the Σ3 (112)[1-10] symmetric tilt grain boundary in diamond-cubic Si was studied in GGA-PBEsol (remark: not checked against measurements; a lower structure may exist), where its grain boundary energy equals 0.346 J/m².

Within LAK on r2SCAN geometries, an O atom (bonded to 1 In, 2 Ga and 1 Zn; 2.92 Å from the defect) at interstitial H (charge +1; as a hydroxyl; nearest metals Zn at 2.5 Å, Ga at 2.5 Å, Zn at 2.5 Å, Ga at 2.7 Å and Zn at 3.0 Å) in low-density a-InGaZnO₄ model with ρ = 5.53 g·cm⁻³ (remark: such values missed their lab check; a learned potential made the glass; the sign means little, as η is near 1) is found to have a quadrupole coupling C_Q of ¹⁷O of 1.96 MHz.

The reaction Hf(hfac)3* + Hhfac(g) → Hf(hfac)4* + H* (on O) at a top Hf atom (originally bonded to 5 O) on clean amorphous HfO₂ surface (surface area of 1.19 nm² per cell) was studied in RPBE//r2SCAN+rVV10 (remark: not checked against measurements; a state may be metastable; crowded by its periodic images; one patch of a glass that a learned potential made), where its reaction energy of the ligand's uptake equals 0.65 eV.

Within LAK on r2SCAN geometries, an O atom (bonded to 3 In and 1 Ga; 3.00 Å from the defect) at interstitial H (charge -1; as a hydroxyl; nearest metals Ga at 2.3 Å, In at 2.6 Å, Ga at 2.7 Å, In at 3.0 Å and Ga at 3.5 Å) in a-InGaO (In:Ga = 2:1) (remark: such values missed their lab check; a learned potential made the glass; it may ionize in a larger cell; metals trap two of the electrons, and in HSE06 such forms are almost never as stable as charge +1; includes a lasting rearrangement of the glass) is found to have a quadrupole coupling C_Q of ¹⁷O of 1.36 MHz.

The reaction O(surface) + F2(g) → 2 F(surface) + 1/2 O2(g) on rearranged form of bare β-Ga2O3(010), after replacing 5.1 O per nm² by 2 F each (1.37 nm² cell) was studied in r2SCAN+rVV10 (remark: not checked against measurements; a rebuilt layer, which a real surface needn't reach), where its mean reaction energy (from zero up to this coverage) equals -5.47 eV.

Within LAK ΔSCF on r2SCAN geometries, a Ga atom (neighbours O at 1.79, 1.85 and 1.87 Å; H at 1.65 Å; nearest metal Ga at 2.83 Å; 1.65 Å from the defect) at an O vacancy holding two H (charge +2; as one H on metal and a hydroxyl; the missing O was bonded to 1 In and 2 Ga; nearest metals In at 2.0 Å, Ga at 2.2 Å, Ga at 2.2 Å, Ga at 3.2 Å and In at 3.3 Å) in amorphous In-Ga oxide (In:Ga = 1:1) (remark: not checked against measurements; a learned potential made the glass; the structure isn't a minimum in HSE06; without the cell's charged background, about 0.2 eV higher per unit of positive charge) is found to have a core-level Ga 2p binding-energy shift (relative to its element's mean in the defect-free film) of 0.11 eV.

the dissociation of an isolated CF₃OO molecule into CF₃O and O⁻ upon capture of a free electron (parent molecule: trifluoromethylperoxyl radical) was studied in CCSD(T)//ωB97X-D3(BJ) (remark: not checked against measurements), where its thermochemical threshold energy at 0 K equals 1.14 eV.

the gas-phase reaction RuO4 + Si(CH3)(OSiH3)3 → RuO3(OSi(OSiH3)3)(CH3) (second reactant: a molecular model of a methyl; surface modeled: a low-k organosilicate) was studied in PBE0-D3(BJ)//ωB97X-D3(BJ) (remark: not checked against measurements; a species has a lower, rearranged form), where its reaction enthalpy at 298 K equals -15.1 kJ/mol.

The reaction O-H* + Ru(EtCp)(dmpd) → O-Ru(EtCp)* + Hdmpd (Ru(EtCp)(dmpd) = (2,4-dimethylpentadienyl)(ethylcyclopentadienyl)ruthenium) at a full inhibitor layer of trimethoxy(propyl)silane (bound by Si(nPr)(OMe)3 + H* → SiC5H13O2* + CH4O; 2.8 per nm²), less one molecule per cell, on a-SiO₂ with a surface OH coverage of 4.1 per nm² (A = 1.45 nm² per cell) was studied in r2SCAN+rVV10 (remark: one patch of a glass that a learned potential made; the slab has a lower form), where its Bader charge of the reacting O atom at the transition state equals -1.53 e, its Bader charge of the reacting H atom at the transition state equals 0.32 e, its Bader charge of the reacting Ru atom at the transition state equals 0.76 e and its Bader charge of the reacting C atom at the transition state equals -0.18 e.

the Zr adatom on Al-terminated D023 Al3Zr(001) (unreconstructed surface, lowest-energy termination) was studied in r2SCAN + transition-state theory with r2SCAN vibrations (remark: this method missed its lab check on pure metals' adatoms; its lowest form is Zr on Al's site plus Al adatom; uses lower magnetic states in which it wasn't relaxed; this ideal face wouldn't be stable in equilibrium), where its log10 of the defect's own diffusion coefficient in cm²/s at 300 °C equals -20.7, its log10 of the surface mass-transport diffusivity δD in cm³/s at 100 °C (stoichiometric crystal) equals -50.5, its log10 of the surface mass-transport diffusivity δD in cm³/s at 300 °C (stoichiometric crystal) equals -36.4 and its log10 of the surface mass-transport diffusivity δD in cm³/s at 400 °C (stoichiometric crystal) equals -32.5.

The reaction Hf(NEtMe)4 → C12H31HfN4* + H* (by C-H scission; Hf(NEtMe)4 = tetrakis(ethylmethylamido)hafnium) at a full inhibitor layer of (dimethylamino)trimethylsilane (bound by SiMe3(NMe2) → SiC5H14N* + ½ H2; 1.9 per nm²), less one molecule per cell, on pristine Ru(0001) (A = 1.57 nm² per cell) was studied in r2SCAN+rVV10 (remark: an unconfirmed saddle; the inhibitors move aside, over an unknown barrier), where its Bader charge of the reacting Ru atom at the transition state equals 0.04 e, its Bader charge of the reacting C atom at the transition state equals 0.25 e and its Bader charge of the reacting H atom at the transition state equals -0.05 e.

Within r²SCAN, Cr migration by the vacancy mechanism in Al3Sc (Pm-3m) (on Al's site, paired with a vacancy of Al) is found to have a Bader charge of Cr (in the lowest state) of -0.18 e, a magnetic moment of Cr (in the lowest state) of 3.51 μB, a relaxation volume (in the lowest state) of 1.1 Å³, a shortest Cr-Al distance (in the lowest state) of 2.82 Å and a shortest Cr-Sc distance (in the lowest state) of 2.89 Å.